First-principles data

formula, space group, system, theory, remark, result
pristine Co(0001), -, "ordered monolayer of the phosphonic acid C6H7O3P (R-PO(OH)2 → RPO3* + H2, R = phenyl), 3.81 molecules/nm², 2 per cell", optB88-vdW on rev-vdW-DF2 geometries, not checked against measurements; uncertain by about 0.2 μB, spin moment change Δm_s of the FM slab on coating 0.2 μB per molecule
"bare cubic TaN(100), distorted", -, "MoF6 adsorbed, in-plane cell area 1.54 nm²", r2SCAN+rVV10, a structure isn't fully relaxed; the ideal slab's distortion is peculiar to this cell, "shortest adsorbate–surface F–Ta distance (F of the adsorbate, Ta of the surface) 2.06 Å; shortest adsorbate–surface Mo–N distance (Mo of the adsorbate, N of the surface) 2.19 Å; percentage elongation of the most stretched Mo-F bond of the adsorbate 17 %; Bader charge of the adsorbate -1.90 e"
gaseous Ga(SH)3, -, name: tris(sulfanyl)gallium, CCSD(T)//ωB97X-D3(BJ), not checked against measurements, IP_vert 9.96 eV; AIE 9.53 eV; adiabatic electron affinity 1.03 eV; anion vertical electron detachment energy (VEDE) 2.16 eV
Pt₂Si, I4/mmm, Si excess of 0.2 at.%, r2SCAN + dilute-defect thermodynamics, this method missed its lab check on diffusion in compounds; a lower path may exist, "Q_eff (Si vacancy, ∥ c, 300 °C), formation plus migration 6.93 eV; E_a = E_f + E_m for diffusion along [001] mediated by Pt antisite-vacancy pairs at 300 °C, effective value 11.42 eV; E_a = E_f + E_m for diffusion along [001] mediated by Si antisite-vacancy pairs at 300 °C, effective value 1.10 eV; Q_2V,eff (∥ c, 300 °C), E_f,2V + E_m,2V 4.62 eV; apparent activation energy for diffusion parallel to c by the Si interstitial mechanism at 300 °C, formation and migration energies combined 2.79 eV"
4-atom Ru cluster on the bare GaN(10-10) surface, -, without surface reaction, r2SCAN+rVV10, "this method missed its lab check; a larger cell may hold a lower, longer shape", energy of the heaped or upright form less the flat-lying form 0.56 eV
Cu₂O(100) with 5.6×10¹⁴ cm⁻² bridging OH (copper native oxide model), -, "reaction O-H* + HfCl4 → O-HfCl3* + HCl, surface cell area 1.43 nm², p = 10 Pa", transition-state theory on optB88-vdW//r2SCAN+rVV10, r2SCAN+rVV10 missed its lab check on sticking probabilities; with estimated vibrations, "log10 of the site-normalised net rate (s⁻¹) at 150 °C, parallel reactions not considered 3.6; log10 of the site-normalised net rate (s⁻¹) at 250 °C, parallel reactions not considered 4.1; log10 of the site-normalised net rate (s⁻¹) at 350 °C, parallel reactions not considered 4.0; log10 of the site-normalised net rate (s⁻¹) at 450 °C, parallel reactions not considered 3.9"
"slab model of the orthorhombic Pca21 Hf₀.₅Zr₀.₅O₂ (011) surface (free-standing, 8 cation layers)", -, "polar axis: c, ordering: alternate Hf and Zr planes, adsorbate loading per face: 3 NH₃ per 37 Å²", r2SCAN on r2SCAN+rVV10 geometries, not checked against measurements; includes the effect of the field from its faces' net charge, "surface excess energy per unit area relative to the parent crystal and gaseous NH₃ at 0 K, averaged over both sides 0.526 J/m^2; formation energy relative to monoclinic P21/c bulk and gas-phase NH₃ at 0 K 208.6 meV per cation"
O vacancy with added H and F near the a-Al₂O₃/a-InGaZnO₄ interface, -, "in the amorphous Al₂O₃, 0.4 Å away from interface 2", HISS, one site in one model; includes a wider rearrangement of the stack; an unsure charge correction; a lower structure may be missing; not checked against measurements, binding energy (positive if bound) relative to a free H atom and a free F atom (charge +2 before and after) 8.28 eV; binding energy (positive if bound) relative to a free H atom and a free F atom (Fermi level at the VBM of amorphous InGaZnO4) 8.28 eV; binding energy (positive if bound) relative to a free H atom and a free F atom (Fermi level at mid-gap of amorphous InGaZnO4) 8.28 eV; binding energy (positive if bound) relative to a free H atom and a free F atom (Fermi level at the CBM of amorphous InGaZnO4) 8.28 eV